Calculated properties

* SnIrTe₄ (C2/m), [001] axis strained uniaxially by +1.5%: HSE06 hybrid DFT calculated energy gap 0.00 eV
* In₂ZnSe₄ (I-4): PET-OMAD-S (machine-learned potential) Tr(κ_L)/3 at 300 K 3.865 W/mK, phonon thermal conductivity perpendicular to the c-axis at 300 K 3.720 W/mK, phonon thermal conductivity along the c-axis at 300 K 4.155 W/mK, Tr(κ_L)/3 at 300 K with zero isotopic mass variance 3.921 W/mK